Simulation summary

compound; functional; remark; result
amorphous C63Si29H8 at 1.971 g/cm³; r2SCAN+rVV10; a learned potential made the glass; "elastic modulus 132 GPa; mean bond length ⟨d⟩ 1.774 angstrom; formation energy relative to the pure elements 0.461 eV per atom; calculated pressure -2.5 GPa"
glassy Ge5Sb8Te37S50 (at.%); r2SCAN+rVV10; a learned potential made the glass; "density ρ 4.201 g/cm³; elastic modulus 17.4 GPa; average CN 2.26; mean bond length ⟨d⟩ 2.469 angstrom; formation energy relative to the pure elements 0.00547 eV per atom"
glassy B5C90N5 (at.%, ρ = 3.057 g/cm³); r2SCAN+rVV10; a learned potential made the glass; "elastic modulus 668 GPa; average CN 3.72; mean bond length ⟨d⟩ 1.536 angstrom; formation energy relative to the pure elements 0.545 eV per atom; calculated pressure 4.1 GPa"
glassy Si0.94Al0.06O1.609N0.24; r²SCAN; a learned potential made the glass; static relative permittivity 4.46
amorphous Si oxynitride with 5% N; HSE; a learned potential made the glass; calculated Eg including tail states 5.31 eV
glassy Si29B26N24C21 (ρ = 2.525 g/cm³); r²SCAN; a learned potential made the glass; static relative permittivity 10.5
glassy (Bi2O3)0.449(TiO2)0.551; r2SCAN+rVV10; a learned potential made the glass; "density ρ 7.330 g/cm³; elastic modulus 70.2 GPa; cation coordination number (mean) 5.62; mean bond length ⟨d⟩ 2.182 angstrom; formation energy relative to the pure elements -2.18 eV per atom"
amorphous Ge35As15Sb13Te37; r2SCAN with HSE06's shift; a learned potential made the glass; n at 1550 nm 4.915
glassy (TiO2)0.571(Ta2O5)0.143(ZrO2)0.286; r2SCAN with HSE06's shift; a learned potential made the glass; "calculated Tauc gap 4.23 eV; n at 633 nm 2.262"
amorphous Si87B13 oxide; r2SCAN with HSE06's shift; a learned potential made the glass; "calculated Tauc gap 8.22 eV; n at 633 nm 1.461"
glassy (ZnO)0.802(Al2O3)0.198; r2SCAN with HSE06's shift; a learned potential made the glass; n at 633 nm 1.846
glassy (Ga2O3)0.28(GeO2)0.4(WO3)0.267(In2O3)0.053; r2SCAN+rVV10; a learned potential made the glass; "density ρ 4.923 g/cm³; elastic modulus 58.4 GPa; cation coordination number (mean) 4.59; mean bond length ⟨d⟩ 1.869 angstrom; formation energy relative to the pure elements -1.93 eV per atom"
glassy (Ta2O5)0.5(Bi2O3)0.25(Nb2O5)0.25; r2SCAN+rVV10; a learned potential made the glass; "density ρ 7.051 g/cm³; elastic modulus 73.1 GPa; cation coordination number (mean) 5.76; mean bond length ⟨d⟩ 2.059 angstrom; formation energy relative to the pure elements -2.67 eV per atom"
glassy (SiO2)0.94(SrO)0.06; r²SCAN; a learned potential made the glass; static relative permittivity 4.53
glassy Ge5Si15Te45Se35 (at.%); r2SCAN with HSE06's shift; "a learned potential made the glass; this method failed a lab check: Tauc gap, between like materials"; calculated Tauc gap 1.02 eV
glassy (PbO)0.5(BaO)0.4(TeO2)0.1; r2SCAN+rVV10; a learned potential made the glass; "density ρ 6.664 g/cm³; elastic modulus 29.3 GPa; cation coordination number (mean) 4.42; mean bond length ⟨d⟩ 2.473 angstrom; formation energy relative to the pure elements -1.86 eV per atom"
glassy Si39Te33Se28 (at.%); r2SCAN+rVV10; a learned potential made the glass; "density ρ 3.767 g/cm³; elastic modulus 18.7 GPa; average CN 2.79; mean bond length ⟨d⟩ 2.418 angstrom; formation energy relative to the pure elements -0.145 eV per atom"
glassy (HfO2)0.605(Nb2O5)0.163(BaO)0.233; r2SCAN with HSE06's shift; a learned potential made the glass; "calculated Tauc gap 4.77 eV; n at 633 nm 2.018"
glassy (Al2O3)0.55(B2O3)0.45; r2SCAN+rVV10; a learned potential made the glass; "density ρ 2.654 g/cm³; elastic modulus 103 GPa; cation coordination number (mean) 3.96; mean bond length ⟨d⟩ 1.661 angstrom; formation energy relative to the pure elements -2.89 eV per atom"
glassy (Ta2O5)0.408(SrO)0.592; r²SCAN; a learned potential made the glass; static relative permittivity 15.3
glassy Ge7Si20As27S46 (at.%); a learned potential; -; "density ρ 2.593 g/cm³; number of atoms per unit volume 34.19 atoms/nm³; mean coordination number (MCN) 2.799"
glassy S50Ge25Te25; r2SCAN with HSE06's shift; a learned potential made the glass; n at 1550 nm 2.616
glassy In20Ge5Sb45S30 (at.%); r2SCAN with HSE06's shift; "a learned potential made the glass; this method failed a lab check: Tauc gap, between like materials"; calculated Tauc gap 0.286 eV
glassy Ge10Te75Se15 (at.%); r2SCAN+rVV10; a learned potential made the glass; "density ρ 5.390 g/cm³; elastic modulus 17.7 GPa; average CN 2.34; mean bond length ⟨d⟩ 2.703 angstrom; formation energy relative to the pure elements 0.0618 eV per atom"
melt-quenched amorphous Ta50Mo13Si37 (at.%); r²SCAN; a learned potential made the glass; "density ρ 11.72 g/cm³; average CN 12.1; mean bond length ⟨d⟩ 2.848 angstrom; formation energy relative to the pure elements -0.254 eV per atom"
glassy (Ta2O5)0.37(TiO2)0.519(Nb2O5)0.111; r2SCAN+rVV10; a learned potential made the glass; "density ρ 5.976 g/cm³; elastic modulus 96.5 GPa; cation coordination number (mean) 5.65; mean bond length ⟨d⟩ 1.953 angstrom; formation energy relative to the pure elements -3.07 eV per atom"
glassy Ge25Te39Se36 (at.%); r2SCAN with HSE06's shift; "a learned potential made the glass; this method failed a lab check: Tauc gap, between like materials"; calculated Tauc gap 1.04 eV
glassy C60B18N17H5 (ρ = 2.433 g/cm³); r2SCAN+rVV10; a learned potential made the glass; "elastic modulus 283 GPa; average CN 3.17; mean bond length ⟨d⟩ 1.467 angstrom; formation energy relative to the pure elements 0.135 eV per atom; calculated pressure 4.8 GPa"
glassy Ge9Si12Te41S38 (at.%); r2SCAN+rVV10; a learned potential made the glass; "density ρ 3.911 g/cm³; elastic modulus 16.2 GPa; average CN 2.49; mean bond length ⟨d⟩ 2.407 angstrom; formation energy relative to the pure elements -0.236 eV per atom"
glassy H50Si32N18 (ρ = 1.859 g/cm³); r2SCAN+rVV10; a learned potential made the glass; "elastic modulus 45.0 GPa; mean bond length ⟨d⟩ 1.838 angstrom; formation energy relative to the pure elements -0.318 eV per atom; calculated pressure 2.9 GPa"
amorphous Ge30Se70; r2SCAN+rVV10; a learned potential made the glass; "density ρ 4.052 g/cm³; elastic modulus 14.1 GPa; average CN 2.61; mean bond length ⟨d⟩ 2.377 angstrom; formation energy relative to the pure elements -0.183 eV per atom"
glassy (SiO2)0.765(B2O3)0.235; r2SCAN with HSE06's shift; a learned potential made the glass; "calculated Tauc gap 8.31 eV; n at 633 nm 1.464"